First-principles data

Compound & Space group & System & Method & Remark & Result \\
\hline
HfPd$_{2}$In & No. 123 & neutral indium-on-palladium antisite defect (In$_\text{Pd}$), 32-atom cell & PBEsol & - & near-Fermi-level density of states (DOS, window half-width ≈ 0.4 eV) 0.442 states/eV per atom \\
Ca2Sc2AlZn7 & Pm & far pair & r2SCAN+rVV10 & doubtful: the average over energy may be far from the value at the Fermi level itself, and can even change the other way & near-Fermi-level density of states (DOS, window half-width ≈ 0.4 eV) 0.479 states/eV per atom \\
Ag$_{5}$ZnSb & No. 123 & indium-for-zinc substitution (In$_\text{Zn}$), 25% In & PBEsol & doubtful & near-Fermi-level density of states (DOS, window half-width ≈ 0.4 eV) 0.325 states/eV per atom \\
MoVS$_{2}$Se$_{2}$ & No. 187 & neutral vanadium-site vacancy (v$_\text{V}$), 24-atom cell & r2SCAN+D3(BJ) & - & near-Fermi-level density of states (DOS, window half-width ≈ 0.4 eV) 0.281 states/eV per atom; degree of spin polarisation around E$_{F}$ 24.84 %; net magnetic moment of the simulation cell (spin only) 1.109 μ_B; largest local spin magnetic moment μ$_{spin}$ 0.736 μ_B \\
SrMg4Y3 & P4/mmm & - & PBEsol & - & near-Fermi-level density of states (DOS, window half-width ≈ 0.4 eV) 1.020 states/eV per atom \\
MgIn$_{5}$O$_{8}$ & No. 216 & - & AM05 & - & near-Fermi-level density of states (DOS, window half-width ≈ 0.4 eV) 0.078 states/eV per atom \\
CaLaNi$_{4}$Ge$_{2}$ & No. 187 & neutral calcium-on-lanthanum antisite defect (Ca$_\text{La}$), 32-atom cell & HISS & - & near-Fermi-level density of states (DOS, window half-width ≈ 0.4 eV) 0.419 states/eV per atom \\
Sr2Rh3PdGe4 & P-4m2 & neutral H interstitial, 30-atom cell & HSE06 & - & near-Fermi-level density of states (DOS, window half-width ≈ 0.4 eV) 0.483 states/eV per atom \\
Sr$_{2}$YCu$_{3}$O$_{6}$ & No. 123 & - & HSE06 & - & near-Fermi-level density of states (DOS, window half-width ≈ 0.4 eV) 0.104 states/eV per atom \\
PtPdCuSn & No. 119 & gold-for-platinum substitution (Au$_\text{Pt}$), 1 in 8 & r2SCAN & - & near-Fermi-level density of states (DOS, window half-width ≈ 0.4 eV) 0.389 states/eV per atom \\
Sr$_{2}$AuIn$_{3}$ & No. 8 & cadmium-for-indium substitution (Cd$_\text{In}$) (site 3 of 3), 1 in 12 & HSE06 & - & near-Fermi-level density of states (DOS, window half-width ≈ 0.4 eV) 0.393 states/eV per atom \\
WMo7N4 & Pmm2 & neutral W-on-Mo antisite (site 7 of 7), 24-atom cell & LDA & - & near-Fermi-level density of states (DOS, window half-width ≈ 0.4 eV) 0.616 states/eV per atom \\
Mn$_{4}$Ir$_{7}$Ge$_{6}$ & No. 229 & copper-for-iridium substitution (Cu$_\text{Ir}$) (6-fold site), 1 in 14 & r2SCAN & not the ground state & near-Fermi-level density of states (DOS, window half-width ≈ 0.4 eV) 0.413 states/eV per atom; degree of spin polarisation around E$_{F}$ 5.17 %; net magnetic moment of the simulation cell (spin only) 37.57 μ_B; largest local spin magnetic moment μ$_{spin}$ 4.293 μ_B \\
AuCu$_{2}$GaS$_{4}$ & No. 121 & chlorine-for-sulfur substitution (Cl$_\text{S}$), 1 in 16 & HSE06 & - & near-Fermi-level density of states (DOS, window half-width ≈ 0.4 eV) 0.418 states/eV per atom \\
Co2FeAl & Fm-3m & Ag substituting for Co, 12.5% Ag & PBEsol+SOC & - & near-Fermi-level density of states (DOS, window half-width ≈ 0.4 eV) 0.629 states/eV per atom; net magnetic moment of the simulation cell (spin only) 19.78 μ_B; largest local spin magnetic moment μ$_{spin}$ 2.758 μ_B; magnitude of the largest atomic orbital magnetic moment 0.055 μ_B \\
Sc5CSe4 & I4/m & neutral Sc interstitial, 30-atom cell & HSE06 & - & near-Fermi-level density of states (DOS, window half-width ≈ 0.4 eV) 0.363 states/eV per atom \\
ordered Zr$_{0.5}$Ti$_{0.5}$Se$_{2}$ & No. 10 & rhodium-for-zirconium substitution (Rh$_\text{Zr}$), 1 in 4 & optB88-vdW & - & near-Fermi-level density of states (DOS, window half-width ≈ 0.4 eV) 0.279 states/eV per atom \\
Pd3Cu3Sn2 & Pmm2 & neutral Pd-on-Cu antisite (site 1 of 2), 32-atom cell & r2SCAN & - & near-Fermi-level density of states (DOS, window half-width ≈ 0.4 eV) 0.346 states/eV per atom \\
Sr2AgGa & P21/m & Na substituting for Sr (next to 4 Ag and 3 Ga), 1 in 16 & r2SCAN & - & near-Fermi-level density of states (DOS, window half-width ≈ 0.4 eV) 0.651 states/eV per atom \\
Pt$_{8}$LiCu$_{23}$ & No. 123 & - & HSE06 & - & near-Fermi-level density of states (DOS, window half-width ≈ 0.4 eV) 0.264 states/eV per atom \\
ZrRh$_{8}$Sb$_{2}$ & No. 71 & neutral antimony-site vacancy (V$_\text{Sb}$), 33-atom cell & r2SCAN+SOC & - & near-Fermi-level density of states (DOS, window half-width ≈ 0.4 eV) 0.876 states/eV per atom \\
V$_{9}$Mo$_{2}$ & No. 12 & zirconium-for-vanadium substitution (Zr$_\text{V}$) (site 3 of 5), 5.56% Zr & rev-vdW-DF2 & - & near-Fermi-level density of states (DOS, window half-width ≈ 0.4 eV) 1.346 states/eV per atom \\
WMo2Ge3Si3 & Cm & neutral Mo vacancy (next to 6 Ge and 4 Si), 27-atom cell & MS1 & - & near-Fermi-level density of states (DOS, window half-width ≈ 0.4 eV) 0.170 states/eV per atom \\
MgSc$_{4}$C$_{2}$S & No. 187 & neutral sulfur-on-carbon antisite defect (S$_\text{C}$), 32-atom cell & rev-vdW-DF2 & - & near-Fermi-level density of states (DOS, window half-width ≈ 0.4 eV) 0.523 states/eV per atom \\
V2Mn3Ru3 & R3m & - & PBEsol & - & near-Fermi-level density of states (DOS, window half-width ≈ 0.4 eV) 0.870 states/eV per atom; degree of spin polarisation around E$_{F}$ 52.75 %; largest local spin magnetic moment μ$_{spin}$ 2.987 μ_B \\
Co$_{2}$NiAgAl$_{4}$ & No. 12 & iridium-for-cobalt substitution (Ir$_\text{Co}$), 1 in 8 & r2SCAN & - & near-Fermi-level density of states (DOS, window half-width ≈ 0.4 eV) 0.431 states/eV per atom \\
TaIr & No. 51 & copper-for-iridium substitution (Cu$_\text{Ir}$) (site 1 of 2), 1 in 12 & LDA & - & near-Fermi-level density of states (DOS, window half-width ≈ 0.4 eV) 0.772 states/eV per atom \\
Mg3Y3CuGe2 & P-62m & neutral Cu-on-Y antisite, 27-atom cell & PBEsol & - & near-Fermi-level density of states (DOS, window half-width ≈ 0.4 eV) 0.359 states/eV per atom \\
MnAgIn2Se4 & I-42m & - & r2SCAN & - & near-Fermi-level density of states (DOS, window half-width ≈ 0.4 eV) 0.310 states/eV per atom; degree of spin polarisation around E$_{F}$ -28.43 %; largest local spin magnetic moment μ$_{spin}$ 4.368 μ_B \\
ScPd$_{9}$Ag$_{2}$ & No. 123 & - & optB86b-vdW & - & near-Fermi-level density of states (DOS, window half-width ≈ 0.4 eV) 0.850 states/eV per atom \\
Sr$_{2}$ZnIn$_{2}$ & No. 12 & - & r2SCAN & - & near-Fermi-level density of states (DOS, window half-width ≈ 0.4 eV) 0.621 states/eV per atom \\
LaRh$_{2}$P$_{2}$ & No. 129 & neutral rhodium-site vacancy (V$_\text{Rh}$) (5-fold site), 40-atom cell & PBEsol & doubtful: it relaxed to a cell whose proportions differ from the given one's by over 8% & near-Fermi-level density of states (DOS, window half-width ≈ 0.4 eV) 0.541 states/eV per atom \\